First-principles data

aluminum- and gallium-doped Pca2_1 ZrO2 with the two dopants on 6.25% and 6.25% of the cation sites respectively and 3.12% of the O sites vacant for charge compensation, stress-free, one quasi-random Zr28Al2Ga2O62 cell by r2SCAN+rVV10 (remark: not checked against measurements; the polar phase is strongly distorted) -> BH 187 GPa, G_VRH 76 GPa
polar orthorhombic (Pca21) HfO2 with Gd on 12.5% of the cation sites, Ti on 6.25% of the cation sites and compensating vacancies on 3.12% of the O sites, stress-free, one quasi-random Hf26Gd4Ti2O62 cell by LDA (remark: not checked against measurements; the polar phase is strongly distorted) -> BH 223 GPa, G_VRH 95 GPa
polar orthorhombic (Pca21) ZrO2 with uncompensated vacancies on 6.25% of the O sites, stress-free, Zr32O60 cell by r2SCAN+rVV10 (remark: not checked against measurements) -> BH 190 GPa, G_VRH 102 GPa
lanthanum- and titanium-doped Pca2_1 Hf0.5Zr0.5O2 with the two dopants on 6.25% and 3.12% of the cation sites respectively and 1.56% of the O sites vacant for charge compensation, stress-free, one quasi-random Zr15Hf14La2TiO63 cell by r²SCAN (remark: not checked against measurements) -> BH 179 GPa, G_VRH 94 GPa
polar orthorhombic Hf0.5Zr0.5O2 (space group 29) with cation-site Cd at 9.38% and compensating O vacancies on 4.69% of the O sublattice, stress-free, one quasi-random Zr15Hf14Cd3O61 cell by r2SCAN+rVV10 (remark: not checked against measurements; the polar phase is strongly distorted; a more distorted form of the stress-free polar phase is lower) -> BH 201 GPa, G_VRH 77 GPa
polar orthorhombic (Pca2_1) Hf0.5Zr0.5O2, Ge on 6.25% of cation sites, uncompensated O vacancies on 3.12% of O sites, stress-free, one quasi-random Hf15Zr15Ge2O62 cell by LDA (remark: not checked against measurements) -> BH 165 GPa, G_VRH 99 GPa
gallium- and scandium-doped Pca2_1 ZrO2 with the two dopants on 3.12% and 3.12% of the cation sites respectively and 1.56% of the O sites vacant for charge compensation, stress-free, one quasi-random Zr30GaScO63 cell by r2SCAN+rVV10 (remark: not checked against measurements) -> BH 205 GPa, G_VRH 98 GPa
polar orthorhombic (Pca21) Hf0.75Zr0.25O2 with uncompensated vacancies on 3.12% of the O sites, stress-free, one quasi-random Hf24Zr8O62 cell by GGA-PBEsol (remark: not checked against measurements) -> BH 209 GPa, G_VRH 107 GPa
monoclinic (P21/c) ZrO2 with Y on 12.5% of the cation sites and F on 6.25% of the anion sites, stress-free, one quasi-random Zr28Y4O60F4 cell by r2SCAN+rVV10 (remark: not checked against measurements) -> BH 177 GPa, G_VRH 83 GPa
polar Pca2₁ phase of HfO2 with 12.5 cat.% La and 6.25 cat.% W, stress-free, one quasi-random Hf26La4W2O64 cell by GGA-PBEsol (remark: not checked against measurements) -> BH 179 GPa, G_VRH 84 GPa
P42/nmc-phase ZrO2 whose cation sites are 18.8% Gd and whose O sites are 4.69% vacant, the vacancies compensating the dopant, stress-free, one quasi-random Zr26Gd6O61 cell by r2SCAN+rVV10 (remark: not checked against measurements; the tetragonal cell is distorted, and is tetragonal only on average; nearer to cubic than to tetragonal) -> BH 181 GPa, G_VRH 59 GPa
polar orthorhombic (Pca21) Hf0.5Zr0.5O2 with La on 6.25% of the cation sites and P on 6.25% of the cation sites, stress-free, one quasi-random Hf14Zr14La2P2O64 cell by HSE (remark: not checked against measurements; the polar phase is strongly distorted; a more distorted form of the stress-free polar phase is lower; uncertain, as one strain is very soft) -> BH 153 GPa, G_VRH 43 GPa
yttrium- and gadolinium-doped Pca2_1 Hf0.5Zr0.5O2 with the two dopants on 6.25% and 6.25% of the cation sites respectively and 3.12% of the O sites vacant for charge compensation, stress-free, one quasi-random Hf14Zr14Y2Gd2O62 cell by HSE (remark: not checked against measurements) -> BH 199 GPa, G_VRH 90 GPa
polar orthorhombic ZrO2 (space group 29) with cation-site Sb at 12.5% and compensating O vacancies on 3.12% of the O sublattice, stress-free, one quasi-random Zr28Sb4O62 cell by r2SCAN+rVV10 (remark: not checked against measurements; uncertain, as one strain is very soft) -> BH 164 GPa, G_VRH 79 GPa
polar Pca2₁ phase of Hf0.5Zr0.5O2 with 6.25 cat.% Ga and 6.25 cat.% Ta, stress-free, one quasi-random Hf14Zr14Ga2Ta2O64 cell by HSE (remark: not checked against measurements) -> BH 188 GPa, G_VRH 102 GPa
polar orthorhombic HfO2 (space group 29) with cation-site Be at 6.25% and compensating O vacancies on 3.12% of the O sublattice, stress-free, one quasi-random Hf30Be2O62 cell by LDA (remark: not checked against measurements) -> BH 217 GPa, G_VRH 100 GPa
monoclinic (P21/c) ZrO2 with Sr on 9.38% of the cation sites and compensating vacancies on 4.69% of the O sites, stress-free, one quasi-random Zr29Sr3O61 cell by r2SCAN+rVV10 (remark: not checked against measurements) -> BH 188 GPa, G_VRH 76 GPa
Ti-alloyed polar Pca2₁ ZrO2 with Ti on 12.5% of cation sites, stress-free, one quasi-random Zr28Ti4O64 cell by GGA-PBEsol (remark: not checked against measurements; uncertain, as one strain is very soft) -> BH 157 GPa, G_VRH 93 GPa
polar orthorhombic ZrO2 (space group 29) with cation-site Lu at 12.5% and compensating O vacancies on 3.12% of the O sublattice, stress-free, one quasi-random Zr28Lu4O62 cell by r2SCAN+rVV10 (remark: not checked against measurements; uncertain, as one strain is very soft) -> BH 205 GPa, G_VRH 80 GPa
tin-doped monoclinic ZrO2, S.G. P21/c, 3.12% cation-site doping, 3.12% of O sites vacant and uncompensated, stress-free, one quasi-random Zr31SnO62 cell by r2SCAN+rVV10 (remark: not checked against measurements) -> BH 185 GPa, G_VRH 87 GPa
Ca-doped polar orthorhombic (Pca2_1) ZrO2 with Ca on 3.12% of cation sites, compensating vacancies on 1.56% and uncompensated vacancies on 3.12% of the O sites, stress-free, one quasi-random Zr31CaO61 cell by LDA (remark: not checked against measurements) -> BH 213 GPa, G_VRH 96 GPa
aluminum- and yttrium-doped Pca2_1 ZrO2 with the two dopants on 3.12% and 3.12% of the cation sites respectively and 1.56% of the O sites vacant for charge compensation, stress-free, one quasi-random Zr30AlYO63 cell by LDA (remark: not checked against measurements) -> BH 213 GPa, G_VRH 99 GPa
polar orthorhombic (Pca21) Hf0.5Zr0.5O2 with Dy on 6.25% of the cation sites and compensating vacancies on 1.56% of the O sites, stress-free, one quasi-random Hf15Zr15Dy2O63 cell by GGA-PBEsol (remark: not checked against measurements) -> BH 207 GPa, G_VRH 99 GPa
polar o-phase ZrO2:Ge (12.5% of cations) with the Ge atoms clustered on neighbouring sites, stress-free, Zr28Ge4O64 cell by r2SCAN+rVV10 (remark: not checked against measurements; uncertain, as one strain is very soft) -> BH 197 GPa, G_VRH 88 GPa